Simulation summary

| Compound | Symmetry | Case | Theory | Remark | Result |
|---|---|---|---|---|---|
| Ti3FeAl3Si2 | P31m | neutral Fe-on-Ti antisite, 27-atom cell | DFT (LDA) | doubtful | net μ_spin per cell 1.598 μB |
| Mg3Cd3Se4Te2 | P3m1 | Bi substituting for Se (site 1 of 4), 1 in 16 | MS-PBEl | doubtful: the moment doesn't fit the electron count, so bands are partly filled on this k-mesh | net μ_spin per cell 0.556 μB; largest atomic spin magnetic moment 0.140 μB |
| In6AlP6Sb | R3m | neutral In vacancy (site 3 of 6), 42-atom cell | r2SCAN+D3(BJ)-ATM | doubtful: the moment doesn't fit the electron count, so bands are partly filled on this k-mesh | net μ_spin per cell 0.554 μB; largest atomic spin magnetic moment 0.054 μB |
| monoclinic Cu2ZnSiS2Se2 | C2 | iodine replacing sulfur, 1 in 8 | DFT (r2SCAN) | - | net μ_spin per cell 1 μB; largest atomic spin magnetic moment 0.246 μB |
| rhombohedral InAl3P3Sb | R3m | zinc replacing aluminum (next to 4 P), 1 in 12 | DFT-PBEsol | doubtful: the moment doesn't fit the electron count, so bands are partly filled on this k-mesh | net μ_spin per cell 0.548 μB; largest atomic spin magnetic moment 0.054 μB |
| Ba2AlNbO6 | P4/mmm | neutral Nb vacancy, 40-atom cell | DFT-PBEsol | - | net μ_spin per cell 5 μB; largest atomic spin magnetic moment 0.504 μB |
| tetragonal tungsten(VI) oxide | P4/ncc | cadmium replacing tungsten, 1 in 8 | DFT (LDA) | - | net μ_spin per cell 0.043 μB; largest atomic spin magnetic moment 0.007 μB |
| SrSnO3 | P21/m | neutral H interstitial, 30-atom cell | PBEsol+D3(BJ) | doubtful: the moment doesn't fit the electron count, so bands are partly filled on this k-mesh | net μ_spin per cell 0.888 μB; largest atomic spin magnetic moment 0.281 μB |
| rhombohedral Mg2AlBiO6 | R3 | neutral magnesium vacancy (site 2 of 2), 40-atom cell | r2SCAN+rVV10 | - | net μ_spin per cell 2 μB; largest atomic spin magnetic moment 0.411 μB |
| beta-indium monoselenide | P6_3/mmc | scandium replacing selenium, 1 in 16 | r2SCAN+rVV10 | doubtful | net μ_spin per cell 0.334 μB; largest atomic spin magnetic moment 0.232 μB |
| platinum disulfide (PtS2) | - | iron replacing platinum in a sheet, 25% Fe | HSEsol | - | net μ_spin per cell 2.001 μB; largest atomic spin magnetic moment 2.529 μB |
| triclinic InAl5P2As4 | P1 | neutral aluminum antisite on the arsenic site (site 1 of 4), 24-atom cell | DFT (r2SCAN) | doubtful: the moment doesn't fit the electron count, so bands are partly filled on this k-mesh | net μ_spin per cell 1.333 μB; largest atomic spin magnetic moment 0.236 μB |